Computed values

compound	symmetry	theory	result
Hf2Pt3	#63	DFT (r2SCAN)	permittivity at 633 nm (ε1) 5.6; permittivity at 633 nm (ε2) 8.3
Ca3Fe2Zr2SiO12	#142	hybrid DFT (HSE06)	theoretical band gap 4.35 eV
Na2Mg2F7	#227	DFT (r2SCAN)	net moment 0.09 μB per atom
orthorhombic MnNiGe	#62	DFT (r2SCAN)	plasma frequency 3.24 eV; rms Fermi velocity 3.40 ×10⁵ m/s; resistivity times mean free path 19.4 ×10⁻¹⁶ Ω m²; lowest plasma frequency 3.17 eV; highest plasma frequency 3.33 eV; resistivity times mean free path along best axis 17.2 ×10⁻¹⁶ Ω m²